{"compound": "the aqueous cleavage of the Si-H bond of Si-H on the dimer of a nine-atom cage cut from Si(100) and capped with H (a cluster model of silicon) by acid hydrolysis with H3O⁺", "system": "3 further explicit waters, etchant at 1 mol/L, direct path with no adduct", "method": "PBE0-D3(BJ)/SMD//B3LYP-D4", "remark": "this method missed its lab check; probably too high, as the hydronium must stay beside the bond", "activation free energy at 25 °C (largest rise from the reactants or any earlier minimum) [kJ mol⁻¹]": 163.2, "decadic logarithm of the Eyring–Polanyi rate per bond in s⁻¹ at 25 °C with etchant at 1 mol dm⁻³": -15.8}
{"compound": "an extra W atom in amorphous Mo2C", "system": "relaxed from the largest voids, mean over sites", "method": "RPBE on r2SCAN geometries", "remark": "the same calculation in r2SCAN missed its lab check; a learned potential made the glass; other atoms move most in some hops; some hops end in hardly any well; single hops understate the barrier to diffusion", "lowest barrier for a single hop [eV]": 2.25, "E_sol at the TS of the minimum-barrier hop (vs. bulk W) [eV]": 3.56}